r2SCAN meta-GGA gives ZnPa2Si3 (P-6m2) a colour CIELAB (L*) of 75, a colour CIELAB (a*) of 0.00, a colour CIELAB (b*) of -2 and a colour CIELAB (C*) of 2.
r²SCAN+U predicts that BiNiO3 (P-1) has a sizes of spin moments (with spin-orbit coupling, Ni) of 1.66 μB.
r2SCAN meta-GGA gives BaCr4S7 (P21/c) a mean Bader basin volume (Ba) of 26.7 Å³, a mean Bader basin volume (Cr) of 9.5 Å³ and a mean Bader basin volume (S) of 23.7 Å³.
r2SCAN meta-GGA gives Zn2Ag5F12 (C2/m) an electron density of states mass of 5.8 m_e, an effective density of conduction states at 300 K of 3.5e+20 per cm³, a distance to the next conduction band of its spin of 0.00 eV, a hole mass of 41 m_e, a hole density of states mass of 21 m_e and an effective density of valence states at 300 K of 2.4e+21 per cm³.
HSE06 hybrid DFT predicts that TlAgTeO3 (Iba2) has a computed least direct gap of 3.32 eV, a computed band gap with spin-orbit coupling of 3.15 eV and a computed least direct gap with spin-orbit coupling of 3.19 eV.
r2SCAN meta-GGA predicts that Rh2Mg2La (P4/mbm) (remark: metallic, and in good metals electrons carry most of the heat) has a bulk over shear modulus of 4.05, a longitudinal sound speed of 4.15 km/s, a transverse sound speed of 1.79 km/s, a mean sound speed of 2.02 km/s, a Debye temperature of 227 K and a minimum lattice thermal conductivity of 0.61 W/(m K).
r²SCAN shifted to the HSE06 gap + spin-orbit coupling gives Sn5SrSe6 (C2/m) a refractive index at 589 nm (at 14° from c) of 4.45, a refractive index at 589 nm (along b) of 4.66 and a refractive index at 589 nm (at 33° from a) of 4.99.
r2SCAN meta-GGA gives ZnRbPO4 (P2_1) a mean Bader charge (Rb) of 0.89 e, a mean Bader charge (Zn) of 1.39 e, a mean Bader charge (P) of 3.87 e and a mean Bader charge (O) of -1.54 e.
r²SCAN+U+rVV10 gives AgFeBrCl3 (P1) an electron density of states mass of 7.9 m_e, an effective density of conduction states at 300 K of 5.6e+20 per cm³, a distance to the next conduction band of its spin of 0.02 eV, a hole mass of 5.5 m_e, a hole density of states mass of 6.0 m_e and an effective density of valence states at 300 K of 3.7e+20 per cm³.
r2SCAN meta-GGA gives Pd4Zr2HfP4 (Pm) a permittivity at 633 nm (ε1) of 11 and a permittivity at 633 nm (ε2) of 22.
r²SCAN+U gives Cr2GaScO6 (R3) an electrons per atom (filled shells, Cr 3d) of 4.1, a band centre from the valence band top (filled shells, Cr 3d) of -2.20 eV, an electrons per atom (filled shells, O 2p) of 5.0 and a band centre from the valence band top (filled shells, O 2p) of -3.36 eV.
r²SCAN+rVV10 shifted to the HSE06 gap predicts that CrRbP2Se6S (C2) has a refractive index at long wavelengths of 2.50, an electronic permittivity of 6.24, a refractive index at 589 nm of 2.76, a birefringence at long wavelengths of 0.175, a birefringence at 589 nm of 0.281 and an onset of direct absorption at 1 per μm of 2.50 eV.
r2SCAN meta-GGA gives AgNa3H4 (Pmn2_1) a hole mass (along c) of 0.51 m_e, a hole mass (along a) of 3.4 m_e and a hole mass (along b) of 5.0 m_e.
r2SCAN meta-GGA gives Ba3Rh4Zn2 (C2/m) a shear modulus of 19.7 GPa, a Young's modulus of 53.2 GPa, a Poisson ratio of 0.35, a density of 7.37 g/cm³, a hydrostatic bulk modulus of 57.4 GPa and a universal anisotropy index of 1.3.
r2SCAN meta-GGA gives Pt6CuAl (P4/mmm) a resistivity times mean free path along worst axis of 6.94 ×10⁻¹⁶ Ω m².
r2SCAN meta-GGA predicts that Pd4CuIn3 (P4/mmm) has an interband ε2 (3 eV) of 7.1 and an interband ε2 (5 eV) of 7.1.